{"compound": "titanium nickel antimonide (Ti₄Ni₁₅Sb)", "space_group": "P4/mmm, no. 123", "method": "r2SCAN", "mean Bader basin volume (Ti) [Å³]": 8.8, "mean Bader basin volume (Ni) [Å³]": 12.1, "mean Bader basin volume (Sb) [Å³]": 16.1}
{"compound": "BaAu₂Ga intermetallic", "space_group": "Pnma, no. 62", "method": "r2SCAN", "permittivity at 633 nm (ε1)": -1.8, "permittivity at 633 nm (ε2)": 16}
{"compound": "Zr₃TaRu₄ intermetallic", "space_group": "Pmmm, no. 47", "method": "r2SCAN", "resistivity times mean free path along worst axis [×10⁻¹⁶ Ω m²]": 18.0}
{"compound": "ScPd4Sn", "space_group": "C2/m", "method": "r2SCAN", "interband ε2 (0.5 eV)": 54, "interband ε2 (0.75 eV)": 44, "interband ε2 (1 eV)": 40, "interband ε2 (1.25 eV)": 25, "interband ε2 (1.5 eV)": 24, "interband ε2 (2 eV)": 17}
{"compound": "Br₆NpSb", "space_group": "C2, no. 5", "method": "r2SCAN+rVV10", "electron mass (at 13° from [101]) [m_e]": 32}
{"compound": "Ca₂Ir₃Ga₅ intermetallic", "space_group": "Ibam, no. 72", "method": "r2SCAN", "electrons per atom (filled shells, Ir 5d)": 8.2, "band centre from the Fermi level (filled shells, Ir 5d) [eV]": -2.61, "electrons per atom (filled shells, Ga 4s)": 1.2, "band centre from the Fermi level (filled shells, Ga 4s) [eV]": -6.57, "electrons per atom (filled shells, Ga 4p)": 2.3, "band centre from the Fermi level (filled shells, Ga 4p) [eV]": -3.28}
{"compound": "Li2WF6", "space_group": "P42/mnm", "method": "r2SCAN+U", "electron density of states mass [m_e]": 14, "effective density of conduction states at 300 K [per cm³]": 1.4e+21, "distance to the next conduction band of its spin [eV]": 0.00, "distance to the conduction bottom of the other spin [eV]": 0.98, "hole mass [m_e]": 6.4, "hole density of states mass [m_e]": 3.5}
{"compound": "Y3Pt4Zn2", "space_group": "C2/m", "method": "r2SCAN", "resistivity times mean free path along worst axis [×10⁻¹⁶ Ω m²]": 23.3}